When tetragonal Cs3ZnBr5 (I4/mcm, tetragonal) (-4.5% biaxial strain in the (001) plane, other dimensions held) is calculated with r2SCAN, the mean distance to the nearest neighbour is 2.919 Å, the shortest distance from Br to its first shell of neighbours is 2.397 Å and the longest distance from Br to its first shell of neighbours is 3.807 Å.
We ran PBE on cubic Co3RhAl4 (Im-3m, cubic) (on the lattice of Ru3RhAl4) and found that its mean distance to the nearest neighbour is 2.599 Å and its mean distance from the Co site to its 8 nearest neighbours is 2.599 Å.
We ran PBEsol on kalsilite KAlSiO4 (P31c, trigonal) (-3% biaxial strain in the (0001) plane, other dimensions held) and found that its mean distance to the nearest neighbour is 1.813 Å, its shortest distance from Al to its first shell of neighbours is 1.734 Å and its longest distance from Al to its first shell of neighbours is 1.741 Å.
We ran PBE on tetragonal W5Co3Pt2 (P4/mmm, tetragonal) (+4.5% shear strain between [001] and [100]) and found that its mean distance to the nearest neighbour is 2.618 Å, its shortest distance from Co to its first shell of neighbours is 2.570 Å and its longest distance from Co to its first shell of neighbours is 2.732 Å.
When hexagonal Mg2In2O5 (P63/mmc, hexagonal) (+2% biaxial strain in the (11-20) plane, other dimensions held) is calculated with r2SCAN, the mean distance to the nearest neighbour is 2.045 Å, the shortest distance from In to its first shell of neighbours is 2.009 Å and the longest distance from In to its first shell of neighbours is 2.295 Å.
When a sheet of ZrRe2O8 is calculated with PBEsol (remark: doubtful), the mean distance to the nearest neighbour is 1.796 Å, the height between the outermost atoms is 7.091 Å and the mean distance from the Re site to its 4 nearest neighbours is 1.780 Å.
We ran PBE on tetragonal CoNiSi4 (P4/mmm, tetragonal) (+1.5% biaxial strain in the (001) plane, other dimensions held) and found that its mean distance to the nearest neighbour is 2.351 Å, its shortest distance from Co to its first shell of neighbours is 2.347 Å and its longest distance from Co to its first shell of neighbours is 2.347 Å.
We ran PBEsol on AlB6N4As3 (Cm) (on the lattice of AlB6N4P3) and found that its mean distance to the nearest neighbour is 1.711 Å and its mean distance from the As site to its first shell of neighbours is 2.039 Å.
When trigonal Hf5Se7Te3 (P3m1, trigonal) (+3.38% shear strain between [11-20] and [0001]) is calculated with PBE+D3(BJ), the mean distance to the nearest neighbour is 2.704 Å, the shortest distance from Hf to its first shell of neighbours is 2.649 Å and the longest distance from Hf to its first shell of neighbours is 2.882 Å.
We ran PBEsol on rhombohedral MnSbO3 (R3m, rhombohedral) (-3% biaxial strain in the (0001) plane, other dimensions held) and found that its mean distance to the nearest neighbour is 1.944 Å, its shortest distance from Sb to its first shell of neighbours is 2.089 Å and its longest distance from Sb to its first shell of neighbours is 2.089 Å.
When a sheet of BiSb5Te9 (+2% uniaxial strain in its plane, at right angles to a shortest lattice vector, other dimensions held) is calculated with PBE, the mean distance to the nearest neighbour is 3.061 Å, the height between the outermost atoms is 7.414 Å, the shortest distance from Sb to its first shell of neighbours is 3.011 Å and the longest distance from Sb to its first shell of neighbours is 3.245 Å.
When ZrHf2C2Si (P3m1) (-3.6% biaxial strain in the (0001) plane, other dimensions held) is calculated with PBEsol, the mean distance to the nearest neighbour is 2.304 Å, the shortest distance from Hf to its first shell of neighbours is 2.191 Å and the longest distance from Hf to its first shell of neighbours is 2.281 Å.